formula  system  functional  remark  net Mo atom uptake per ALD cycle at 100 °C [atoms/nm²]  net Si atom uptake per ALD cycle at 100 °C [atoms/nm²]  net Mo atom uptake per ALD cycle at 200 °C [atoms/nm²]  net Si atom uptake per ALD cycle at 200 °C [atoms/nm²]  net Mo atom uptake per ALD cycle at 300 °C [atoms/nm²]  net Si atom uptake per ALD cycle at 300 °C [atoms/nm²]
thermal ALD MoSi2 from Mo(C6H6)2 + SiH4 + H2 (in that order) on Mo/Si-terminated tetragonal MoSi2(110)  doses: 10 Pa for 2 s then 100 Pa for 10 s then 100 Pa for 10 s, with 5 s purges  a mean-field microkinetic model on RPBE//rev-vdW-DF2 (worse than guessing on published processes)  this model missed its lab check; the model has no sink for the precursor's carbon, so any that stays limits growth; no growth of MoSi2; that may be false, as this functional puts deposition too far uphill  0.00  0.00  0.00  0.00  0.00  0.00